crystal	space group	case	functional	remark	result
amorphous HfO2 with 6.7 OH per nm²	-	reaction O-H* + HfI4 → O-HfI3* + HI at a full inhibitor layer of bis(dimethylamino)dimethylsilane (bound by SiMe2(NMe2)2 + H* → SiC4H12N* + C2H7N; 1.7 per nm²), 1.19 nm² cell	optB88-vdW//r2SCAN+rVV10	not checked against measurements; an unconfirmed saddle; one patch of a glass that a learned potential made; other bonds change too	TS energy relative to separated reactants -0.92 eV; ΔE$_{TS}$, inhibited minus uninhibited surface, each at its best site 1.05 eV
rhodium	#225	vacancy-assisted Ru migration, substitutional on the Rh site, paired with V_Rh	optB86b-vdW on r2SCAN geometries	-	local magnetic moment on Ru in the transition state 0.0 μB
gas-phase H$_{2}$NCH$_{2}$CH$_{2}$NH$_{2}$ fragmenting into NH$_{2}$CHCH$_{2}$NH$_{2}$ and atomic hydrogen	-	parent molecule: ethylenediamine	CCSD(T)//ωB97X-D3(BJ)	not checked against measurements	dissociation energy at 0 K 3.87 eV
In-Ga-Zn oxide (amorphous, 10:1:1 metal atomic ratio)	-	O atom (bonded to 2 In, 1 Ga and 1 Zn; 3.94 Å from the defect) at interstitial H (charge -1; as H on metal; nearest metals In at 1.8 Å, In at 1.9 Å, Ga at 3.1 Å, Ga at 3.3 Å and In at 3.3 Å)	r2SCAN	such values missed their lab check; a learned potential made the glass; usually not the lowest form at this charge; includes a lasting rearrangement of the glass	C_Q (e²qQ/h) of ¹⁷O -2.95 MHz; quadrupolar asymmetry 0.79
amorphous Al$_{2}$O$_{3}$ with 7.2×10¹⁴ OH/cm²	-	reaction [CH3O3S]* + MoO2Cl2 → Cl* + [CH3O3S]MoO2Cl at a full inhibitor layer of methanesulfonic acid (bound by MeSO3H + OH* → CH3SO3* + H2O; 3.6 per nm²), in-plane cell area 1.11 nm²	HSE06-D3(BJ)//r2SCAN+rVV10	not checked against measurements; one patch of a glass that a learned potential made; the slab has a lower form	overall reaction energy, separated reactants to separated products 1.08 eV
C$_{2}$H$_{2}$ on the Si-terminated (111) surface of CoSi$_{2}$	-	-	detailed balance with unit sticking on optB88-vdW//rev-vdW-DF2	the same calculation in rev-vdW-DF2 missed its lab check on binding energies	log10 k$_{des}$(200 °C) in s⁻¹ -7.3; log10 k$_{des}$(300 °C) in s⁻¹ -3.0; log10 k$_{des}$(400 °C) in s⁻¹ 0.0
rupture of the Si–O linkage of Si(OSiH$_{3}$)$_{3}$-OH (a molecular model of SiO$_{2}$) on attack by HF together with HCl in water	-	extra explicit H2O: 3, etchant: 1 mol/L, preassociated, mechanism: associative	ωB97M-V/C-PCM//B3LYP-D4	this method missed its lab check	activation free energy at 25 °C (largest rise from the reactants or any earlier minimum) 71.2 kJ/mol; common logarithm of the transition-state theory (TST) rate per bond per second with 1 molar pre-associated etchant at 25 °C 0.3
the gas-phase dissociative ionization e⁻ + SiFClI → SiFI⁺ + Cl + 2 e⁻	-	-	r2SCAN-D4//ωB97X-D3(BJ)	not checked against measurements	minimum energy thermochemically required for the reaction at 0 K 12.35 eV
pristine C54-TiSi$_{2}$(001)	-	reaction Mo(NtBu)2(NMe2)2 → Mo(NtBu)(NMe2)2* + NtBu* (Mo(NtBu)2(NMe2)2 = bis(tert-butylimido)bis(dimethylamido)molybdenum), in-plane cell area 1.57 nm²	r2SCAN+rVV10	not checked against measurements; other bonds change too; the slab has a lower form	energy change from isolated reactants to adsorbed products, surface annealed -4.69 eV
surface reaction cyclo[CCHCHCHCHCH](ads) → cyclo[CCCHCHCHCH](ads) + H(ads) on tetragonal WSi$_{2}$(112) (Si termination)	-	-	optB88-vdW//rev-vdW-DF2	not checked against measurements	energy change of the surface reaction, each species adsorbed on its own 0.18 eV
gaseous toluene	-	C atom (bonded to H and 2 C; the highest in binding energy of 3 such; one of 2 alike), isolated molecule	RPBE ΔSCF on r2SCAN+rVV10 geometries	-	C 1s binding energy (referenced to the vacuum level, calibrated to one measured line) 290.06 eV; C 1s CLS relative to C coordinated to 4 H in an isolated CH$_{4}$ molecule -0.78 eV
Pt(111)	-	-	r2SCAN+rVV10	the program warned about an electronic state	workfunction 5.83 eV